Calculated properties

PBEsol, Reuss's bound at 300 K predicts that ErTl (Pm-3m) has a Reuss bulk modulus at 300 K by PBEsol of 60.3 GPa.
r²SCAN+U predicts that Na2CrH2F8 (C2/m) has an energy of formation of -2.54 eV per atom.
a calculation of effective masses (r²SCAN on HSE06+D3's structure, without spin-orbit coupling) gives In2AsP (P3m1) a hole mass in the lightest direction of 0.48 mₑ, a hole mass in the heaviest direction of 12.21 mₑ, a holes' distance to the next band at their edge of 0.00 eV, an electrons' least distance to the next band, among the states near their edge of 0.33 eV, a holes' least distance to the next band, among the states near their edge of 0.00 eV and a mean mass of the heavier carrier in r2SCAN of 0.71 mₑ.
hybrid DFT (HSE06) predicts that sulvanite-type Cu3NbS4 has a computed band gap of 2.61 eV.
hybrid DFT (HSE06) gives Rb2SeCl6 (Fm-3m) a computed band gap of 3.12 eV.
anisotropic Eliashberg theory in PBEsol predicts that LaCoSi2 (Cmcm) has a superconducting temperature by anisotropic Eliashberg theory of 1.8 K.
r²SCAN+rVV10 gives YSi2 (P42/mmc) a net moment of 0.00 μB per atom.
r²SCAN, of the electrons alone, at long wavelengths predicts that Ba3Zr2O7 (I4/mmm) has a refractive index of 2.067 and a birefringence of 0.015.
hybrid DFT (HSE06) gives Tl2InTaS4 (I-42m) a computed band gap of 2.58 eV.
DFT (r2SCAN) predicts that KTa3S6 (P-62m) has a width of the clear window above the lowest plasmon of 1.29 eV, a width of the hyperbolic range of photon energy of 0.75 eV, a chroma C* of 9, a lightness L* of 54, a redness a* of 2 and a yellowness b* of -9.
DFT (r2SCAN) gives AlPaMoO7 (R3m) a density of 3.46 g/cm³ and a cohesive energy of 6.47 eV/atom.
DFT (r2SCAN) gives glaserite-type Tl2MoO4 a hole mass in the heaviest direction of 2.70 mₑ, a holes' distance to the next band at their edge of 0.77 eV, an electrons' least distance to the next band, among the states near their edge of 0.14 eV, a holes' least distance to the next band, among the states near their edge of 0.44 eV, a distance from the electrons' edge to the other spin's of 0.00 eV and a distance from the holes' edge to the other spin's of 0.00 eV.